crystal & space group & case & method & remark & electron effective mass [m0] \\
\hline
W$_{2}$S$_{3}$Te & Imm2 & (010)-plane biaxial strain: +2.4% & PBE+D3(BJ) & doubtful: the gap is so narrow that the bands may be inverted & 0.41 \\
Ga4Al2P3As3 & P3m1 & -0.5% uniaxial strain along [11-20] & r²SCAN & doubtful & 0.15 \\
TiSO$_{5}$ & Pnma & [100], [001] shear strain component = +1.5% & r2SCAN+D3(BJ) & doubtful & 1.18 \\
KNaZn$_{2}$F$_{6}$ & Fm$\bar{3}$m & - & GGA-PBE & - & 0.45 \\
HfZr$_{2}$SiO$_{8}$ & P$\bar{4}$m2 & - & GGA-PBEsol & - & 0.40 \\
GaAl$_{2}$N$_{3}$ & Immm & uniaxially strained by -0.8% along [100] & GGA-PBEsol & - & 0.38 \\
GeSiO$_{4}$ & C2 & uniaxially strained by +1.5% along [100] & GGA-PBE & - & 0.60 \\
In$_{7}$AlP$_{7}$As & Pm & (001)-plane biaxial strain: +1% & GGA-PBEsol & - & 0.05 \\
YAl4BN6 & P3m1 & - & GGA-PBEsol & doubtful & 0.53 \\
MgZn$_{7}$O$_{8}$ & Pm & under uniaxial strain of -1.5% in the [001] direction, other dimensions fixed & WC & - & 0.18 \\
MgTiO$_{3}$ & Pm$\bar{3}$m & - & RPBE & - & 0.32 \\
WMoS$_{4}$ & Cm & - & GFN1-xTB (tight binding) & doubtful & 0.80 \\
ScCa$_{2}$TaO$_{6}$ & Pmm2 & cell parameters taken from ScPb$_{2}$TaO$_{6}$ & r2SCAN+rVV10 & doubtful & 0.81 \\
TlReS$_{4}$ & I4$_{1}$/amd & pressure: 2 GPa & revTPSS & - & 0.60 \\
KLaTi$_{2}$O$_{6}$ & Pmm2 & - & GGA-PBE & - & 0.59 \\
Pb$_{2}$TiSnO$_{6}$ & Amm2 & - & r²SCAN & - & 1.14 \\